Simulation summary

compound & space group & method & V/N [Å³ per atom] \\
\hline
AcGaO$_{3}$ & Cm, monoclinic & PBEsol & 15.3 \\